Calculated properties

Ba2Pt4Ga3Sn (space group P-4m2); DFT (r2SCAN); DOS at the Fermi level 0.51 per eV per atom
Sr3Ni4Ge4 (space group #71); DFT (r2SCAN); DOS at the Fermi level 0.55 per eV per atom
SrCaRh2N2 (space group P-4m2); DFT (r2SCAN); DOS at the Fermi level 0.39 per eV per atom
Hf4Zr5 (space group I4/mmm); DFT (r2SCAN); DOS at the Fermi level 1.37 per eV per atom